Calculated properties

Q: What does r²SCAN with semicore states give for a Ga atom (bonded to 4 O at 1.79 to 1.86 Å) in InGaZnO4 in the amorphous phase (defect-free, quenched sample 8) (remark: such values missed their lab check; a learned potential made the glass)?
A: The quadrupole coupling C_Q of ⁷¹Ga is -13.6 MHz.